Simulation summary

We ran DFT-r2SCAN on CsRbAg6Te2S2 (space group Cm) and found that its speed of sound (shear waves, polycrystal) is 1.218 km/s and its Debye temperature (elastic) is 124.3 K. We ran DFT-HSE06 on ZrTaW4 intermetallic (space group P63mc) and found that its speed of sound (shear waves, polycrystal) is 2.571 km/s and its Debye temperature (elastic) is 328.0 K.